Calculated properties

crystal & space group & system & method & intrinsic resistivity at 300 K [uOhm cm] \\
\hline
zirconium cadmium carbide Zr$_3$CdC & No. 221 & on the lattice of Zr3InC & GGA-PBEsol & 33 \\